First-principles data

barium palladium silicide Ba2PdSi (R3m), (0001) slab | the study of adsorption in the RPA (on RPBE's orbitals and structures) | energy of CO on one atom less that at its best other site, in the RPA 0.30 eV
Ir-Pt compound Ir2Pt (P-3m1), (0001) slab, sites: 2 | the study of adsorption in the RPA (on RPBE's orbitals and structures) | energy of CO on one atom less that at its best other site, in the RPA -0.24 eV
Li-Pd-Be compound Li2Pd2Be (I4/mmm), (001) slab, sites: 2 | the study of adsorption in the RPA (on RPBE's orbitals and structures) | energy of CO on one atom less that at its best other site, in the RPA 0.00 eV
Ta-Ni-Pd-Au compound TaNiPd4Au4 (Cmmm), (010) slab, sites: 2 | the study of adsorption in the RPA (on RPBE's orbitals and structures) | energy of CO on one atom less that at its best other site, in the RPA -0.24 eV
zirconium tantalum carbide ZrTaC2 (R-3m), (10-14) slab, sites: 2 | the study of adsorption in the RPA (on RPBE's orbitals and structures) | energy of CO on one atom less that at its best other site, in the RPA -0.38 eV
zirconium molybdenum carbide Zr2Mo2C3 (C2/m), (31-1) slab, sites: 2 | the study of adsorption in the RPA (on RPBE's orbitals and structures) | energy of CO on one atom less that at its best other site, in the RPA 0.08 eV
Nb3Ir5 (Fmm2), (001) surface | the study of adsorption in the RPA (on RPBE's orbitals and structures) | energy of CO on one atom less that at its best other site, in the RPA -0.17 eV
Hf-Ir-Ga compound HfIr5Ga2 (I4/mmm), (001) slab, sites: 2 | the study of adsorption in the RPA (on RPBE's orbitals and structures) | energy of CO on one atom less that at its best other site, in the RPA -0.38 eV